BEEF-vdW run on tetragonal Au1 Cd1 Ni2 (#123) finished: lowest optical phonon frequency at Γ (imaginary shown as negative) = 75.01 cm-1
DFT-HSE06 run on ScAu5 (P4/mmm) finished: lowest optical phonon frequency at Γ (imaginary shown as negative) = 57.27 cm-1